Crystal & Symmetry & System & measured & Functional & Remark & Result \\
\hline
alpha-V$_{2}$Cu$_{3}$O$_{8}$ & #2 & (001) surface, t$_{film}$ = 18.2 Å & - & r2SCAN meta-GGA & - & ⟨d$_{NN}$⟩ 1.754 Å; geometric slab thickness excluding atomic radii 16.66 Å; minimum nearest-neighbour distance 1.661 Å \\
SrHOI & #186 & (11$\bar{2}$0) surface, t$_{film}$ = 10.5 Å & - & HISS & - & calculated direct gap E$_{g}$,dir 5.098 eV \\
AlZnFe$_{2}$ & #119 & (100) surface, t$_{film}$ = 3.6 Å & - & r2SCAN+rVV10 & - & specific surface energy 2.1 J m⁻² \\
CuPd$_{8}$Y$_{3}$ & #8 & neutral C interstitial, 36-atom cell, μ$_{i}$ = μ$_{i}$(pure element) & - & PET-OMAD-S (machine-learned potential) & - & E$_{form}$ 1.2 eV \\
GaInAg$_{2}$Sr & #44 & (010) surface, t$_{film}$ = 4.5 Å & - & vdW-DF-C09 & - & calculated electronic band gap 0.0 eV \\
Ga$_{2}$In$_{4}$Te$_{3}$Se$_{3}$ & #8 & nanosheet, 2 monolayers & - & HSE06+D3 & doubtful & ionization potential (IP) 5.4 eV \\
Au$_{3}$Zr & #59 & (100) surface, t$_{film}$ = 9.6 Å & - & mBEEF & doubtful: it includes the strain energy of another functional's geometry & specific surface energy 1.3 J m⁻² \\
Sc$_{5}$S$_{2}$ & #15 & (110) surface, t$_{film}$ = 11.0 Å & - & r2SCAN+D3(BJ) & - & DOS near E$_{F}$ (about ±0.2 eV) 1.014 states/eV per atom \\
Bi$_{2}$MgSr$_{2}$ & #36 & (110) surface, t$_{film}$ = 4.7 Å & - & DFT (PBEsol) & - & specific surface energy 0.6 J m⁻² \\
Cu$_{2}$FeSc$_{8}$ & #12 & (110) surface, t$_{film}$ = 13.4 Å & - & BEEF-vdW & doubtful: it includes the strain energy of another functional's geometry & specific surface energy 1.4 J m⁻² \\
YbFe2 & P63/mmc & (10-10) surface, 8.6 Å film & - & DFT (PBEsol) & doubtful & magnetic moment per atom 1.4 μB per atom \\
Bi$_{2}$SSeI$_{2}$ & - & Br atom occupying an I lattice site (site 2 of 2) in a sheet, 1 of 12 replaced & - & HSE06 hybrid DFT & - & energy of substitution -0.3 eV \\
Cu$_{2}$Te & #12 & neutral Te vacancy, 24 atoms per supercell & - & r2SCAN+D3(BJ) & - & average outward displacement of the defect's nearest neighbors -0.076 Å; maximum host-atom displacement 0.348 Å \\
In$_{2}$AgAu$_{8}$ & #71 & (001) surface, t$_{film}$ = 11.8 Å & - & DFT (PBEsol) & - & work function φ 4.7 eV \\
Mg3Hg2Se5 & I-4m2 & (100) surface, 6.4 Å film & - & HSE06 hybrid DFT & - & ⟨d$_{NN}$⟩ 2.558 Å; geometric slab thickness excluding atomic radii 4.742 Å; minimum nearest-neighbour distance 2.504 Å \\
β-TeI & - & nanosheet, 1 monolayer & - & r2SCAN+D3(BJ) & - & ⟨d$_{NN}$⟩ 2.902 Å; out-of-plane distance between the outermost atoms 5.994 Å; lattice parameter a 4.202 Å; length of lattice vector b 18.83 Å \\
Cu3Ge & P63/mmc & (0001) surface, 12.5 Å film & Cu3Ge (Pmmn): work function = 4.47 eV (epitaxial film on sapphire, average value, Kelvin probe force microscopy) & HSE12s & - & work function φ 4.7 eV \\
Ag$_{6}$SrBa$_{2}$ & #191 & Pb atom occupying an Ag lattice site, x_Pb = 5.56% & - & HSE06 hybrid DFT & - & DOS near E$_{F}$ (about ±0.4 eV) 0.380 states/eV per atom \\
WNb$_{5}$C$_{3}$N$_{3}$ & #156 & neutral N vacancy (site 1 of 3), 48 atoms per supercell & - & r2SCAN meta-GGA & - & average outward displacement of the defect's nearest neighbors 0.029 Å; maximum host-atom displacement 0.032 Å \\
Zr$_{4}$GeP$_{2}$ & #11 & neutral P vacancy, 28 atoms per supercell & - & DFT (PBEsol) & - & DOS near E$_{F}$ (about ±0.4 eV) 0.564 states/eV per atom \\
V$_{2}$MgO$_{6}$ & #15 & (001) surface, t$_{film}$ = 10.8 Å & - & PBEsol+U & doubtful: it includes the strain energy of another functional's geometry & specific surface energy 0.9 J m⁻² \\
CuAg$_{4}$S$_{2}$ & #166 & - & - & r2SCAN meta-GGA & doubtful: the average over energy may be far from the value at the Fermi level itself, and can even change the other way & DOS near E$_{F}$ (about ±0.2 eV) 0.348 states/eV per atom \\
Y2Ir3Ga & R-3m & neutral Y-on-Ga antisite, 48-atom cell, from the pure elements & - & OFR2 & doubtful: it includes the strain energy of another functional's geometry & E$_{form}$ 1.5 eV \\
Pb$_{3}$Sc$_{4}$Ge$_{5}$ & #8 & - & - & DFT (PBEsol) & - & formation energy -0.4 eV atom⁻¹ \\
AlAgSr$_{2}$ & #11 & (010) surface, t$_{film}$ = 9.3 Å & - & TM & - & DOS near E$_{F}$ (about ±0.2 eV) 0.807 states/eV per atom \\
SiBi$_{3}$O$_{7}$ & #173 & neutral O vacancy (1-fold site), 44 atoms per supercell & - & HISS & - & DOS near E$_{F}$ (about ±0.4 eV) 0.262 states/eV per atom \\
SnIn$_{3}$Cu$_{8}$ & #8 & - & - & BEEF-vdW & - & DOS near E$_{F}$ (about ±0.4 eV) 0.230 states/eV per atom \\
Ag$_{3}$Ti$_{3}$S$_{8}$ & #166 & neutral S vacancy (next to 1 Ag and 3 Ti), 28 atoms per supercell & - & r2SCAN meta-GGA & doubtful: the average over energy may be far from the value at the Fermi level itself, and can even change the other way & DOS near E$_{F}$ (about ±0.4 eV) 0.444 states/eV per atom \\
Li2ZnSiS4 & I-4 & (100) surface, 8.3 Å film & - & HSE06 hybrid DFT & - & calculated direct gap E$_{g}$,dir 4.268 eV \\
FeAlF6 & R-3 & neutral Fe-on-Al antisite, 32-atom cell & - & PBEsol+DMFT & - & largest persistent d-electron local moment in the paramagnet 4.810 Bohr magnetons; largest instantaneous d-shell moment m$_{inst}$ 4.827 Bohr magnetons \\
Sn$_{6}$GaBa$_{2}$ & #225 & (110) surface, t$_{film}$ = 7.2 Å & - & HSE06 hybrid DFT & - & work function φ 3.3 eV \\
Li2SrAsH & Cmcm & (100) surface, 6.3 Å film & - & HISS & - & calculated direct gap E$_{g}$,dir 2.147 eV \\